| crystal | system | functional | remark | theoretical mean energy of the Sb s level in the gap (above the valence band edge) [eV] | theoretical bottom of the Sb s level in the gap (above the valence band edge) [eV] | theoretical top of the Sb s level in the gap (above the valence band edge) [eV] | filling of the Sb s level in the gap [%] | share on Sb of the Sb s level in the gap [%] |
|---|---|---|---|---|---|---|---|---|
| R3m-phase InGaZnO4 doped on the In site at Sb/(Sb + In) = 25 at.% (3.1×10²¹ Sb atoms/cm³) | crystalline, Ga and Zn in distinct layers, ordered neutral dopants, lattice constants fixed at pristine r2SCAN values, SOC neglected | DFT (r2SCAN) | not checked against measurements | 1.60 | 0.930 | 1.85 | 100 | 32 |